DFT results

crystal	symmetry	system	lab value	method	calculated band-gap energy [eV]
rhombohedral thallium arsenic selenide	R3m, rhombohedral	-	band gap = 1.3 eV	DFT-PBEsol	0.26
monoclinic GeSn2N4	P2_1/m, monoclinic	-	-	RPBE	0.65
3C-SiC	F-43m	(110) surface, 10.8 Å film, hydrogen-capped	bulk SiC (β (cubic, 3C), F-43m): band gap = 2.3 eV	HSE06@PBE	2.76
PtSe	P42/m	-	-	hybrid DFT (HSE06)	0.96
tetragonal ordered Ga0.2Al0.8P(100) surface	I-4, tetragonal	film 13.0 angstroms in thickness	-	DFT-PBE	0.84
monoclinic K4AgAuSb2	C2/m, monoclinic	-	-	DFT (r2SCAN)	1.32
In5GaTe6	-	sheet	-	HSE03	1.94
ScAg	-	(110) film, about 10 Å thick, with magnesium in place of the outermost scandium	-	r2SCAN+rVV10	0.00